Simulation summary

Q: What does r²SCAN give for RbIn2TlSe4 (#187) (under biaxial strain of +2% in the (10-10) plane, other dimensions fixed)?
A: The elastic strain energy is 6.345 meV per atom and the average in-plane stress (σxx + σyy)/2 (tensile > 0) is 1.725 GPa.